{"compound": "SrIr2P2", "space_group": "P3221", "method": "HSE06", "calculated E_gap [eV]": 0.64}
{"compound": "tetragonal ordered Ba0.5Sr4.5Be2TiN6", "space_group": "P4/nmm", "method": "r²SCAN", "mean atomic volume [A^3/atom]": 16.8}
{"compound": "LiPr4AgO8", "space_group": "Cmmm", "method": "r²SCAN", "crystallographic density Dx [g/cc]": 6.69, "energy above the lowest-energy combination of other phases [meV/atom]": -17}
{"compound": "AcRh2Si2", "space_group": "P21/c", "method": "r²SCAN", "calculated E_gap [eV]": 0.00}
{"compound": "(0001) rhombohedral antimony telluride surface", "space_group": "R-3m", "method": "r2SCAN+rVV10", "surface energy [J/m^2]": 0.16}
{"compound": "Sc5Se6S2", "space_group": "P21", "system": "(100) surface", "method": "r²SCAN", "surface energy [J/m^2]": 0.44}
{"compound": "YNi2", "space_group": "P6/mmm", "system": "(11-22) surface", "method": "r²SCAN", "surface energy [J/m^2]": 1.58}
{"compound": "Ge2Si", "space_group": "Pmma", "system": "(103) surface", "method": "r²SCAN", "surface energy [J/m^2]": 1.28}
{"compound": "orthorhombic Y-Hf-Au compound YHf2Au7", "space_group": "Pmmn", "method": "r²SCAN", "bulk elastic modulus [GPa]": 126}
{"compound": "delafossite LaCuO2", "space_group": "R-3m", "method": "r²SCAN", "elongation ratio of the Wulff shape": 1.53, "degree of flatness of the equilibrium particle shape": 1, "area fraction of the dominant facet family in the Wulff shape [%]": 88, "surface energy weighted by Wulff facet area fractions [J/m^2]": 0.64, "nanoparticle formation energy (size 5 nm) [eV per atom]": -2.391, "sphericity Ψ of the equilibrium particle shape": 0.83}
{"compound": "tetragonal RbAl4Sb3Te2", "space_group": "P-4m2", "method": "HSE06", "calculated E_gap [eV]": 1.68}
{"compound": "(210) monoclinic nickel platinum silicide NiPt3Si4 surface", "space_group": "P21/m", "system": "no spin", "method": "r²SCAN", "work function φ [eV]": 5.21}
{"compound": "Cu3Ge2Nb2O12", "space_group": "C2/m", "system": "(10-1) surface", "method": "r2SCAN+U", "surface energy [J/m^2]": 1.91}
{"compound": "tetragonal tungsten chromium silicide WCrSi", "space_group": "I4/mmm", "method": "PBEsol", "formation energy per atom [eV per atom]": -0.07}
{"compound": "triclinic cesium zirconium iodide CsZr2I5", "space_group": "P-1", "method": "r2SCAN+rVV10", "bulk elastic modulus [GPa]": 18}
{"compound": "orthorhombic FrUO3F", "space_group": "Imma", "method": "r2SCAN+D4", "formation energy per atom [eV per atom]": -3.16}